LAK on r2SCAN geometries gives a Zn atom (bonded to 4 O; 2.94 Å from the defect) at interstitial H (charge +1; as a hydroxyl; nearest metals Ga at 2.5 Å, Zn at 2.5 Å, Zn at 2.7 Å, Ga at 2.7 Å and Ga at 2.8 Å) in amorphous InGaZnO4 (remark: such values missed their lab check; a learned potential made the glass; includes a lasting rearrangement of the glass) a quadrupole coupling C_Q of ⁶⁷Zn of -20.5 MHz.

HSE06 (partly with r2SCAN force constants) + Boltzmann transport (3- and 4-phonon scattering) gives silicon (Si) (remark: only informally compared with measurements) a lattice thermal conductivity at 300 K (isotopically pure) of 185 W/(m K).